gaseous Ti(OMe)4(OMe2)⁻, doublet, anion of: (dimethyl ether)tetramethoxotitanium by ωB97X-D3(BJ) => Hirshfeld charge on the Ti atom 0.43 e, least positive Hirshfeld charge on one methoxo ligand -0.39 e, most positive Hirshfeld charge on one methoxo ligand -0.36 e, Hirshfeld charge on the dimethyl ether ligand 0.06 e, Hirshfeld spin population on the Ti atom 0.89, lowest Hirshfeld spin population on one methoxo ligand 0.01